Ge(100)-(2×1) surface with one OH and one H per dimer (all OH on the same side of the dimer row), etch step (*Ge)2(*GeH)Ge(OH) + HBr(g) → (*Ge)2(*GeH)GeBr + H2O(g) (HBr replacing OH), Ge site (starting bonds O 1.80, Ge 2.44, Ge 2.45, Ge 2.52 Å) whose 1.80 Å bond is broken, cell area 1.28 nm²
functional: r2SCAN+rVV10
remark: not checked against measurements; a proton is already shared or passed in the adsorbed state
adsorption energy before reaction (negative if bound): -0.97 eV

2H-MoS2 (P63/mmc) with 6.25% of the S atoms replaced by Te (2.3×10²¹ cm⁻³), bulk layered material, ordered neutral dopants, lattice constants fixed at pristine r2SCAN+rVV10 values, SOC neglected
functional: LAK on r2SCAN+rVV10 geometries
remark: not checked against measurements
number of free carriers per dopant in the host's bands: 0.00

F-43m ZnTe containing 2.8×10²⁰ cm⁻³ of As_Te defects (1.56% of Te sites), periodic impurity array (q = 0), undoped r2SCAN+rVV10 latt. params., w/o SOC
functional: LAK on r2SCAN geometries
remark: not checked against measurements
shift of the valence band edge on doping (aligned at the host's cores): 0.050 eV
spectral weight kept by the valence band edge: 95 %
share of the valence band edge on As: 3.2 %
shift of the conduction band edge on doping (aligned at the host's cores): 0.009 eV
spectral weight kept by the conduction band edge: 100 %
share of the conduction band edge on As: 0.8 %

OH-covered monoclinic HfO2(-111) (2.3 terminal OH nm⁻², 2.3 bridging OH nm⁻²), band of the antisymmetric Hf-O stretch of O bonded to three Hf and Mo (mixed with the Mo-O stretch of O bonded to three Hf and Mo; the highest in wavenumber of 3 such; one mode per cell) at the reacting site after the step O-MoF5* + H2O → O-MoF4(OH)* + HF (earlier: MoF6 binds at O-H and loses F as HF), slab model with a cell area of 1.3 nm²
functional: DFT-PBEsol
remark: such values missed their lab check in r2SCAN+rVV10; other bonds also changed, which the equation doesn't show; the product may have lower forms; less sure, as it couples to atoms that were held
harmonic wavenumber: 556 cm-1

bare bixbyite In2O3(111), band of the In-O stretch of O bonded to Hf and three In (mixed with the In-O stretch of O bonded to Hf and two In; symmetric Hf-Cl stretch of Cl bonded to Hf; one mode per cell) at the reacting site after the step HfCl4 → HfCl3* + Cl*, 1.8 nm² cell
functional: r2SCAN+rVV10
remark: the product may have lower forms; less sure, as it couples to atoms that were held
share of the named motion in the band: 46 %

[Ce(C6H6O7)(H2O)5]²⁺(aq), square antiprismatic, singlet, ligand bound by 1 alcohol O and 2 carboxyl O, protonated at carboxyl O ×2; ligand, in any protonation state: citrate
functional: ωB97M-V/SMD//B3LYP-D4 with no outer waters
HOMO energy: -10.187 eV
LUMO energy (may be a diffuse state): -2.112 eV
continuum solvation energy: -971.5 kJ/mol
dipole moment (about the center of mass): 22.55 D

amorphous Al2O3 with 7.2 F per nm², C atom (bonded to 2 F and C; C-F 1.30 Å, C-C 1.33 Å) of intact adsorbed hexafluorobutadiene, coverage 0.90 per nm²
functional: HSE06 ΔSCF on r2SCAN+rVV10 geometries
remark: its lab check passed, but had no case like this; one small patch, and a learned potential made the glass; the surface is metastable, as it has a lower form
core-level C 1s binding energy (from the vacuum level of the adsorbate-free surface, calibrated to one measured line): 297.07 eV

HfZrO4 (Pc, #7), Cr dopant on a Hf site, N↑ − N↓ equivalent to 2 μB at q = 0 and 3 μB at q = -1
functional: hybrid DFT (HSE06)
transition level above valence band (0/-1): 1.66 eV
transition level below conduction band (0/-1): 3.96 eV

bare Ir(111), band of the rock of CH3 bonded to C (mixed with the bend of CH bonded to two C and Ru; 2 modes per cell) at the reacting site after the step Ru(EtCp)2 → C14H17Ru* + H* (Ru(EtCp)2 dissociates at a C-H bond of an ethyl's CH3), 1.0 nm² cell
functional: r2SCAN+rVV10
remark: the product may have lower forms
share of the named motion in the band: 34 %

free-standing ZrO2 slab (parent phase: polar orthorhombic Pca21, orientation: (011), cation layers: 8), polar along c, each face carrying 1 NH in place of 1 O per 38 Å²
functional: r2SCAN on r2SCAN+rVV10 geometries
remark: not checked against measurements
energy of the crystal that it was cut from relative to the bulk monoclinic (P21/c) phase: 50.0 meV per cation

the reaction N(CH3)2* → CH3NCH2* + H* on Si-terminated Mo5Si3(110)
functional: rev-vdW-DF2
remark: not checked against measurements
reaction energy (each species adsorbed separately): -0.28 eV

gaseous YCl3(py)⁻, doublet, anion of: trichloro(pyridine)yttrium
functional: ωB97X-D3(BJ)
zero-point energy: 2.458 eV